Calculated properties

crystal	space group	system	theory	remark	top optical phonon [cm⁻¹]
Ag₆IrSc	Fm3̄m, no. 225	-	PET-MAD-S 1.6 (machine-learned potential)	without LO-TO splitting	211
CoMn	Pm3̄m, no. 221	+3.6% biaxial strain in the (110) plane	GGA-PBEsol	without LO-TO splitting	272